free-standing HfO2 slab (parent phase: antipolar orthorhombic Pbca, orientation: (100), cation layers: 6), indexed on a 10.0 × 5.2 × 5.0 Å cell, 2×1 cell, bare; r2SCAN+rVV10 (remark: not checked against measurements; the k-mesh can miss a band edge); VBM depth below the mean vacuum level of the two faces: 8.11 eV; average electron affinity (EA) of the top and bottom surfaces: 3.75 eV; calculated energy band gap (counting any surface states): 4.4 eV